Task: estimate the DD-PBE0 on HSE06 geometries result for the Mg_Al–Ge_Al pair in alpha-alumina (charge +1, spin 1/2, about C1 symmetry, nucleus: O with 4 Al at 1.87 to 2.03 Å, 2.56 Å from the atom with the most spin) (remark: HSE06, which gave the structure, may spread the hole too far).
Answer: isotropic ¹⁷O hyperfine coupling a -14.1 MHz, axial ¹⁷O hyperfine coupling b (A∥ = a + 2b) -17.1 MHz and net spin on the atom (in its Voronoi cell) 0.095 electrons

Q: What does r2SCAN on HSE06 geometries give for the Si_Hf–F_O pair in polar orthorhombic hafnium oxide in Pca21 (charge 0, spin 1/2, on the O site with 3 Hf at a mean 2.10 Å, about C1 symmetry, nucleus: O with 3 Hf at 2.09 to 2.16 Å, 2.51 Å from the atom with the most spin) (remark: this charge is never the stable one; the electron may be partly the host's own; in a test radical the isotropic part was over 25% off the all-electron value)?
A: The isotropic ¹⁷O hyperfine coupling a is -38.8 MHz and the axial ¹⁷O hyperfine coupling b (A∥ = a + 2b) is -4.98 MHz.